Computed values

Task: estimate the DFT-HSE06 result for the (001) surface of Hf5NbRu6 (Immm) (20.3 Å film).
Answer: work function Φ 4.34 eV

Q: What does AM05 give for the (11-20) surface of MgLaAu2Zn2 (P-3m1) (8.9 Å film)?
A: The work function Φ is 3.39 eV.

Task: estimate the vdW-DF result for the (001) surface of orthorhombic CuLaZr (#63) (9.9 Å film).
Answer: work function Φ 2.71 eV

Q: What does DFT (LDA) give for the (010) surface of orthorhombic Ni2SnY2 (#71) (8.3 Å film)?
A: The work function Φ is 4.15 eV.

Q: What does r2SCAN-L give for the (0001) surface of rhombohedral Ga2Pt2ScZn2 (#166) (20.7 Å film)?
A: The work function Φ is 4.01 eV.

Task: estimate the DFT-PBEsol result for the (0001) surface of hexagonal CrRh3 (#194) (6.3 Å film).
Answer: work function Φ 5.29 eV

Task: estimate the SOGGA result for a (11-20) thin film of F6RbTe (about 8 Å thick (on the ordered crystal's own axes)).
Answer: work function Φ 6.84 eV

Task: estimate the DFT (LDA) result for the (010) surface of orthorhombic TiZn6Zr5 (#65) (13.8 Å film).
Answer: work function Φ 4.19 eV

Task: estimate the HISS result for a (001) film of FeAs (about 9 Å thick, with Bi for the outermost As) (remark: doubtful).
Answer: work function Φ 4.44 eV

Task: estimate the SCAN+rVV10 result for the (11-20) surface of CuSe2 (P63/mmc) (9.5 Å film).
Answer: work function Φ 5.33 eV

Q: What does DFT (LDA) give for the (11-20) surface of rhombohedral AlCZr2 (#166) (4.9 Å film)?
A: The work function Φ is 3.74 eV.

Task: estimate the BEEF-vdW result for the (101) surface of tetragonal Ge2Ti2W (#127) (12.3 Å film).
Answer: work function Φ 4.19 eV

Q: What does DFT-r2SCAN give for the (11-20) surface of hexagonal AlC2Mn4Sn (#187) (5.9 Å film) (remark: not the ground state; doubtful)?
A: The work function Φ is 4.23 eV.

Q: What does DFT-HSE06 give for the (110) surface of HfTi3Cu2 (P4mm) (8.4 Å film)?
A: The work function Φ is 4.09 eV.

Q: What does BLYP give for the (100) surface of tetragonal AlCo8 (#139) (11.1 Å film)?
A: The work function Φ is 3.64 eV.

Task: estimate the DFT-HSE06 result for the (10-10) surface of hexagonal Au3Ca2Zn6 (#189) (6.6 Å film).
Answer: work function Φ 3.61 eV

Q: What does DFT-PBEsol give for the (100) surface of Pd3In (Pmmn) (9.2 Å film)?
A: The work function Φ is 4.91 eV.

Task: estimate the MS-B86bl result for a (100) thin film of Rh5V4 (about 8 Å thick ({110} on the underlying cubic axes)).
Answer: work function Φ 4.12 eV

Q: What does DFT-PBEsol give for the (110) surface of Ca2Pd3 (Cmce) (9.4 Å film)?
A: The work function Φ is 3.64 eV.

Q: What does DFT-PBEsol give for the (0001) surface of rhombohedral Pd2Se3 (#167) (8.2 Å film)?
A: The work function Φ is 5.18 eV.

Task: estimate the DFT-r2SCAN result for the (100) surface of tetragonal Mg2Sn5 (#127) (10.4 Å film).
Answer: work function Φ 4.07 eV

Task: estimate the DFT-HSE06 result for the (11-20) surface of trigonal CGe3Si2 (#156) (5.6 Å film).
Answer: work function Φ 4.81 eV

Task: estimate the DFT-r2SCAN result for the (100) surface of Ti2NiAl (I4/mmm) (4.1 Å film).
Answer: work function Φ 4.15 eV

Q: What does DFT-r2SCAN give for the (100) surface of Ta2Si (I4/mcm) (15.3 Å film)?
A: The work function Φ is 3.85 eV.